Computed values

Within ωB97X-D3(BJ), the oxidative addition reaction Cu(acac)(g) + HI(g) → CuH(acac)I(g) (acac: acetylacetonate) (remark: a species has a lower, rearranged form; a species is a high-lying triplet, not what would really form) is found to have a Hirshfeld charge on Cu in the product of 0.53 e.